{"compound": "monoclinic dioxomolybdenum(VI) nitrate", "space_group": "P2_1/c", "method": "r²SCAN+rVV10", "highest phonon frequency [cm-1]": 1713, "highest longitudinal phonon frequency at gamma [cm-1]": 1713}
{"compound": "orthorhombic Sr2BiGaS5", "space_group": "Cmc2_1", "method": "r²SCAN+rVV10 and r²SCAN", "electron Frohlich coupling": 1.51, "electron polaron binding [meV]": 43, "electron polaron mass [m_e]": 0.44, "hole Frohlich coupling": 2.33, "hole polaron binding [meV]": 67, "hole polaron mass [m_e]": 1.4}
{"compound": "hexagonal YPdIn", "space_group": "P-62m", "method": "r²SCAN", "remark": "without LO-TO splitting", "highest zone-center phonon [cm⁻¹]": 169}
{"compound": "CuMg7O8", "space_group": "P4/mmm", "method": "r²SCAN", "remark": "has imaginary modes", "most imaginary phonon frequency [cm-1]": -520}